Simulation summary

| Compound | Space group | Method | Remark | Energy of mixing from Ta2IrCo2 and V2IrCo2 in the P4/mbm structure [meV/atom] |
|---|---|---|---|---|
| TaV₃Ir₂Co₄ | Amm2, orthorhombic | SCAN+rVV10 | doubtful: it includes the strain energy of another functional's geometry | 22.52 |